LaFBrI in No. 160
functional: r²SCAN+D3(BJ)
volume: 29.2 Å³ per atom

Ti₂Ru₃RhAl₂ in No. 119
functional: HSE06
calculated band gap: 0.00 eV

Y₂Se₂S in No. 2
functional: PET-OMat-S (machine-learned potential)
energy of formation: -1.98 eV per atom

Na₂PbSnCl₆ in No. 146
functional: HSE06
mean electron mass: 0.93 electron masses

In₃AlN₃As in No. 8, using the Ga₃AlN₃As cell parameters
functional: MACE-MPA-0 (machine-learned potential)
remark: without LO-TO splitting
top optical phonon: 848 cm⁻¹

Rb2K3NaO2Te in Pmm2
functional: SCAN+rVV10
remark: doubtful: the cell isn't fully relaxed
mean electron mass: 0.44 electron masses

NbOFBr₂ in No. 5
functional: SevenNet-l3i5+D3(BJ) (machine-learned potential)
remark: without LO-TO splitting
top optical phonon: 675 cm⁻¹

TiMo₂TaSi₄ in No. 25, +1.5% [010] uniaxial strain
functional: r2SCAN
density of states within about 0.2 eV of the Fermi level: 0.435 states/eV per atom
energy relative to the unstrained cell: 2.693 meV/atom
uniaxial stress, positive in tension: 3.780 GPa

KAlSi in No. 194
functional: PBEsol
elastic Debye temperature: 392.8 K

KSbTe₂ in No. 99
functional: PBEsol
energy of formation: -0.36 eV per atom

Ba2CuNiO4 in C2/m
functional: TASK
largest spin moment on one atom: 0.521 μB

Ti3NbMoGe3 in P4mm
functional: SevenNet-l3i5 (machine-learned potential)
remark: doubtful: it relaxed to a cell whose proportions differ from the given one's by over 8%
bulk modulus: 106 GPa

ScRhCuSi in No. 216
functional: PBEsol
lowest optical phonon at the zone centre (negative if imaginary): 102.4 cm⁻¹

PtAuIn in No. 74
functional: r2SCAN
bulk modulus: 123 GPa

PbPtO₄ in No. 65, using the SnPtO₄ cell parameters
functional: r²SCAN+rVV10
density of states within about 0.2 eV of the Fermi level: 0.101 states/eV per atom

Hf₂V₂C₃ in No. 139
functional: r2SCAN
density: 9.684 g/cm³
mean distance to the nearest neighbour: 2.086 Å
lattice constant a: 4.527 Å
lattice constant c: 8.282 Å
mean distance from the V site to its 4 nearest neighbours: 2.167 Å